Computed values

interstitial Si near the interface of HfO2/SiO2 on Si(001), 2.2 Å into the amorphous SiO2 from interface 2, the first interface of SiO2 with HfO2, bonded to 4 O at charge +2, bonded to 2 O at charge 0 by r²SCAN (remark: one site in one model; a metastable level in HSE06; includes a wider rearrangement of the stack; the defect moves or rebonds away from this site; its depth differs with its charge; the same calculation in HSE06 missed its lab check) => Et − Ev (+1/0), Si 0.12 eV
gaseous Mg(NEt2)(OH), name: (diethylamido)(hydroxo)magnesium by binary-encounter-Bethe (BEB) theory on Hartree-Fock orbitals with an ωB97M-V threshold (remark: this method missed its lab check) => maximum of the total ionization cross section σ_ion(E) for electron collisions 17.5 Å²